Simulation summary

compound  space group  case  functional  remark  result
β-Ga2O3  C2/m  Fe on Ga's site next to S on O's site, charge 0, spin 5/2, on the O site with 3 Ga at a mean 1.91 Å and the Ga site with 6 O at a mean 2.00 Å, about C1 symmetry, nucleus: O with 3 Ga at 1.88 to 2.10 Å and 1 Fe at 2.10 Å, 2.1 Å from the atom with the most spin  r²SCAN on HSE06 geometries  in a test radical the isotropic part was over 25% off the all-electron value  ¹⁷O isotropic hyperfine coupling constant -11.8 MHz; electron–nuclear dipolar coupling constant T for ¹⁷O (A∥ = A_iso + 2T) -3.32 MHz
m-ZrO2  -  Ti–vacancy defect pair (Ti_Zr–V_O), charge -1, spin 1/2, on the O site with 3 Zr at a mean 2.09 Å, about C1 symmetry, nucleus: O with 2 Zr at 2.03 to 2.05 Å and 1 Ti at 2.06 Å, 2.06 Å from the atom with the most spin  PBEsol on HSE06 geometries  -  ¹⁷O isotropic hyperfine coupling constant 3.97 MHz; electron–nuclear dipolar coupling constant T for ¹⁷O (A∥ = A_iso + 2T) -1.11 MHz; eQV_zz/h at the ¹⁷O nucleus 0.43 MHz; atomic spin population (Voronoi partitioning) 0.007 electrons
rock salt MgO  -  Ga–H defect pair (Ga_Mg–H_i), charge +1, spin 1/2, about C4v symmetry, nucleus: O with 1 Ga at 1.85 Å and 5 Mg at 2.11 to 2.17 Å, 3.55 Å from the atom with the most spin  HSE06  this charge is never the stable one  ¹⁷O isotropic hyperfine coupling constant -6.06 MHz; electron–nuclear dipolar coupling constant T for ¹⁷O (A∥ = A_iso + 2T) -1.39 MHz; eQV_zz/h at the ¹⁷O nucleus -2.90 MHz; nuclear quadrupole coupling asymmetry η 0.00; atomic spin population (Voronoi partitioning) 0.005 electrons; l = 0 projected spin population in the atom's PAW sphere 0.001 electrons
tetragonal HfSiO4  I41/amd, tetragonal  F–Y defect pair (F_O–Y_Hf), charge -1, spin 1/2, about Cs symmetry, nucleus: O with 1 Si at 1.64 Å and 2 Hf at 2.12 to 2.18 Å, 2.88 Å from the atom with the most spin  DD-PBE0 on HSE06 geometries  this charge is never the stable one  ¹⁷O isotropic hyperfine coupling constant -65.9 MHz; electron–nuclear dipolar coupling constant T for ¹⁷O (A∥ = A_iso + 2T) -7.65 MHz; eQV_zz/h at the ¹⁷O nucleus -2.70 MHz; atomic spin population (Voronoi partitioning) 0.068 electrons
m-HfO2  -  Sn–Li defect pair (Sn_Hf–Li_i), charge 0, spin 1/2, about C1 symmetry, nucleus: O with 3 Hf at 2.15 to 2.23 Å and 1 Sn at 2.17 Å, 2.17 Å from the atom with the most spin  PBEsol on HSE06 geometries  this charge is never the stable one  ¹⁷O isotropic hyperfine coupling constant -49.6 MHz; electron–nuclear dipolar coupling constant T for ¹⁷O (A∥ = A_iso + 2T) -9.44 MHz; eQV_zz/h at the ¹⁷O nucleus -1.43 MHz; atomic spin population (Voronoi partitioning) 0.071 electrons
C-type Y2O3  -  Zr–O defect pair (Zr_Y–O_i), charge 0, spin 1/2, on the Y site with 6 O at a mean 2.28 Å, about C1 symmetry, nucleus: O with 1 Zr at 2.12 Å, 1 O at 2.17 Å and 3 Y at 2.30 to 2.52 Å, part of the defect and with the most spin  PBEsol on HSE06 geometries  this charge is never the stable one  ¹⁷O isotropic hyperfine coupling constant -34.7 MHz; electron–nuclear dipolar coupling constant T for ¹⁷O (A∥ = A_iso + 2T) -78.4 MHz; eQV_zz/h at the ¹⁷O nucleus -8.48 MHz; atomic spin population (Voronoi partitioning) 0.510 electrons
alpha-quartz SiO2  P3221  As on Si's site next to Zr on Si's site, charge 0, spin 1/2, about C1 symmetry, nucleus: O with 1 Si at 1.63 Å, 1 As at 1.86 Å and 1 Zr at 2.84 Å, 1.86 Å from the atom with the most spin  PBEsol on HSE06 geometries  this charge is never the stable one  ¹⁷O isotropic hyperfine coupling constant -108 MHz; electron–nuclear dipolar coupling constant T for ¹⁷O (A∥ = A_iso + 2T) -36.6 MHz; eQV_zz/h at the ¹⁷O nucleus -5.34 MHz; atomic spin population (Voronoi partitioning) 0.223 electrons
HfZrO4  Pc, monoclinic  Si–Ta defect pair (Si_Hf–Ta_Hf), polar orthorhombic phase, Hf and Zr in alternate (001) planes, charge 0, spin 1/2, about C1 symmetry, nucleus: O with 1 Ta at 2.06 Å, 1 Hf at 2.12 Å and 1 Zr at 2.13 Å, 2.06 Å from the atom with the most spin  r²SCAN on HSE06 geometries  this charge is never the stable one; in a test radical the isotropic part was over 25% off the all-electron value  ¹⁷O isotropic hyperfine coupling constant 0.23 MHz; electron–nuclear dipolar coupling constant T for ¹⁷O (A∥ = A_iso + 2T) -2.52 MHz
sapphire (Al2O3)  -  Ga–Zn defect pair (Ga_Al–Zn_Al), charge +1, spin 1, about C1 symmetry, nucleus: O with 3 Al at 1.87 to 1.96 Å and 1 Zn at 1.92 Å, 2.76 Å from the atom with the most spin  HSE06  HSE06, which gave the structure, may spread the hole too far  ¹⁷O isotropic hyperfine coupling constant -11.3 MHz; electron–nuclear dipolar coupling constant T for ¹⁷O (A∥ = A_iso + 2T) -14.1 MHz; eQV_zz/h at the ¹⁷O nucleus -4.54 MHz; nuclear quadrupole coupling asymmetry η 0.73; atomic spin population (Voronoi partitioning) 0.166 electrons; l = 0 projected spin population in the atom's PAW sphere 0.004 electrons
tetragonal ZrSiO4  I41/amd, tetragonal  Al–F defect pair (Al_Si–F_O), charge -1, spin 1/2, about Cs symmetry, nucleus: O with 1 Si at 1.61 Å and 2 Zr at 2.19 to 2.21 Å, 2.21 Å from the atom with the most spin, mean of 2 alike  DD-PBE0 on HSE06 geometries  -  ¹⁷O isotropic hyperfine coupling constant 5.78 MHz; electron–nuclear dipolar coupling constant T for ¹⁷O (A∥ = A_iso + 2T) -1.94 MHz; atomic spin population (Voronoi partitioning) 0.042 electrons
antiferrodistortive SrTiO3  -  Au substituting for Ti, charge 0, spin 1/2, about C1 symmetry, nucleus: O with 1 Au at 1.98 Å, 1 Ti at 2.00 Å and 3 Sr at 2.59 to 2.84 Å, 1.98 Å from the atom with the most spin, mean of 2 alike  PBEsol on HSE06 geometries  this charge is never the stable one; some of the distortion may be the host's own  ¹⁷O isotropic hyperfine coupling constant -11.4 MHz; electron–nuclear dipolar coupling constant T for ¹⁷O (A∥ = A_iso + 2T) -4.55 MHz; eQV_zz/h at the ¹⁷O nucleus -8.35 MHz; atomic spin population (Voronoi partitioning) 0.026 electrons
rutile TiO2  P42/mnm, tetragonal  Zn substituting for Ti, charge -1, spin 1/2, about Cs symmetry, nucleus: O with 3 Ti at 1.93 to 2.00 Å, 2.72 Å from the atom with the most spin, mean of 2 alike  DD-PBE0 on HSE06 geometries  this charge is never the stable one  ¹⁷O isotropic hyperfine coupling constant -7.02 MHz; electron–nuclear dipolar coupling constant T for ¹⁷O (A∥ = A_iso + 2T) -6.57 MHz; eQV_zz/h at the ¹⁷O nucleus 1.62 MHz; atomic spin population (Voronoi partitioning) 0.038 electrons
α-quartz GeO2  P3121  F on O's site next to Y on Ge's site, charge -1, spin 1/2, about C1 symmetry, nucleus: O with 2 Ge at 1.74 to 1.77 Å, 1.77 Å from the atom with the most spin  r²SCAN on HSE06 geometries  this charge is never the stable one; in a test radical the isotropic part was over 25% off the all-electron value  ¹⁷O isotropic hyperfine coupling constant -35.9 MHz; electron–nuclear dipolar coupling constant T for ¹⁷O (A∥ = A_iso + 2T) -11.2 MHz
monoclinic InGaZnO4  P2/m, monoclinic  N–N defect pair (N_O–N_O), Ga and Zn ordered in rows, charge -1, spin 1/2, on the O site with 2 Ga and 2 Zn at a mean 2.03 Å and the O site with 2 Ga and 2 Zn at a mean 2.03 Å, about C1 symmetry, nucleus: O with 1 Ga at 1.84 Å and 2 Zn at 1.92 to 2.02 Å, 2.83 Å from the atom with the most spin  HSE06  -  ¹⁷O isotropic hyperfine coupling constant -12.3 MHz; electron–nuclear dipolar coupling constant T for ¹⁷O (A∥ = A_iso + 2T) -6.91 MHz; atomic spin population (Voronoi partitioning) 0.037 electrons; l = 0 projected spin population in the atom's PAW sphere 0.002 electrons; integrated p spin density inside the atomic PAW sphere 0.034 electrons
bixbyite In2O3  Ia-3, cubic  Ga–N defect pair (Ga_In–N_O), charge +2, spin 1/2, on the In site with 6 O at a mean 2.19 Å, about C1 symmetry, nucleus: O with 1 Ga at 2.05 Å and 3 In at 2.16 to 2.20 Å, 2.92 Å from the atom with the most spin  HSE06  -  ¹⁷O isotropic hyperfine coupling constant -7.90 MHz; electron–nuclear dipolar coupling constant T for ¹⁷O (A∥ = A_iso + 2T) -3.33 MHz; eQV_zz/h at the ¹⁷O nucleus -1.61 MHz; nuclear quadrupole coupling asymmetry η 0.89; atomic spin population (Voronoi partitioning) 0.019 electrons; l = 0 projected spin population in the atom's PAW sphere 0.001 electrons